First-principles data

Ti₃Ni₂Si₄ (space group C2/m)
functional: GGA-PBEsol
elastic Debye temperature: 544.9 K

MgCd3Zn2Te6 (space group Cm)
functional: MACE-MPA-0 (machine-learned potential)
elastic Debye temperature: 170.5 K

Ba₂Sc₂Au₂TeSe₅ (space group Pm)
functional: PET-MAD-S 1.6 (machine-learned potential)
elastic Debye temperature: 215.2 K

Sr₃Ir₂Ga₄ (space group C2/m)
functional: r²SCAN
elastic Debye temperature: 187.7 K

Sc₃URe₈ (space group P3m1)
functional: MACE-MPA-0 (machine-learned potential)
elastic Debye temperature: 254.7 K

TaAlN₂ (space group P3m1)
functional: GGA-PBEsol
elastic Debye temperature: 437.0 K

Cs2NiH4 (space group I4/mmm)
functional: GGA-PBEsol
elastic Debye temperature: 147.2 K

Cu₈In (space group Immm)
functional: PET-MAD-S 1.6 (machine-learned potential)
elastic Debye temperature: 330.9 K

Mg4La2PtAg (space group Amm2)
functional: GGA-PBEsol
elastic Debye temperature: 246.2 K

InGa₂AlP₂As₂ (space group Fmm2)
functional: GFN1-xTB (tight binding)
elastic Debye temperature: 306.9 K

Mg₂YAg (space group Imm2)
functional: r²SCAN
elastic Debye temperature: 287.4 K

Ti₃VC₂N₂ (space group Cm)
functional: GGA-PBEsol
elastic Debye temperature: 958.4 K

BaSrV₄Mo₂O₁₆ (space group C2/m)
functional: SevenNet-0 (machine-learned potential)
elastic Debye temperature: 186.8 K

LiRhS₂ (space group P3̄m1)
functional: GGA-PBEsol
elastic Debye temperature: 393.4 K

Ba2Hf3O8 (space group C2/m)
functional: GGA-PBEsol
elastic Debye temperature: 317.6 K

CaZrAsPO₈ (space group Cm)
functional: r²SCAN
elastic Debye temperature: 437.0 K

BaPtAl2 (space group Cmcm)
functional: GGA-PBEsol
elastic Debye temperature: 239.8 K

Sr5N2Se2 (space group C2/m)
functional: PET-MAD-S 1.6 (machine-learned potential)
elastic Debye temperature: 266.1 K

Cs₂CaI₃Cl (space group Immm)
functional: PET-MAD-S 1.6 (machine-learned potential)
elastic Debye temperature: 122.2 K

Nb₄Fe₂NiPtSn₄ (space group I4̄)
functional: HSE
elastic Debye temperature: 367.8 K

Ni₆AuAg₃InSn (space group P3m1)
functional: r²SCAN
elastic Debye temperature: 280.5 K

Hf₂NbVN₄ (space group Cm)
functional: GGA-PBEsol
elastic Debye temperature: 574.7 K

CdIrAl2 (space group Cmcm)
functional: PET-MAD-S 1.6 (machine-learned potential)
elastic Debye temperature: 271.3 K

BaIrPtS₅O (space group P1)
functional: SevenNet-0 (machine-learned potential)
elastic Debye temperature: 186.9 K

Ba₂SrBi₂ (space group P3̄m1)
functional: GGA-PBEsol
elastic Debye temperature: 130.5 K

ScPdAu₄ (space group C2/m)
functional: GGA-PBEsol
elastic Debye temperature: 226.1 K

LaCuRuGe₂ (space group F222)
functional: r²SCAN
elastic Debye temperature: 281.9 K

Zr₄CO (space group P2/m)
functional: HSE
elastic Debye temperature: 437.1 K

Hf₂BC₃ (space group Imm2)
functional: MACE-MPA-0 (machine-learned potential)
elastic Debye temperature: 499.6 K

Pb4ZnSn3Se4Te4 (space group C2/m)
functional: MACE-MPA-0 (machine-learned potential)
elastic Debye temperature: 168.3 K

CsRbAu2O2 (space group Immm)
functional: HSE
elastic Debye temperature: 137.9 K

Mg4SiGe (space group P4/mmm)
functional: r²SCAN
elastic Debye temperature: 524.9 K